First-principles data

Calculations on Cu17Ni21Si8Zr54 metallic glass with DFT-r2SCAN (remark: a learned potential made the glass) yield a gravimetric density of 7.003 g/cm3, an average coordination number of 12.1, an average bond length of 2.926 Å and a formation energy per atom of -0.270 eV per atom.
Calculations on amorphous Si59Al27B14 oxynitride with 5% N with r2SCAN+rVV10 (remark: a learned potential made the glass) yield a gravimetric density of 2.326 g/cm3, a modulus of elasticity of 74.9 GPa, an avg. CN of cations of 3.91, an average bond length of 1.641 Å and a formation energy per atom of -2.82 eV per atom.
Calculations on a-As17S20Se21Te42 with r2SCAN+rVV10 (remark: a learned potential made the glass) yield a gravimetric density of 4.744 g/cm3, a modulus of elasticity of 17.0 GPa, an average coordination number of 2.23, an average bond length of 2.527 Å and a formation energy per atom of 0.0543 eV per atom.
Calculations on a-Hf0.52Ta0.27La0.21O2.03 with r2SCAN with HSE06's shift (remark: a learned potential made the glass) yield a calculated optical band gap Eg from the Tauc plot of 5.10 eV and a n(633 nm) of 2.072.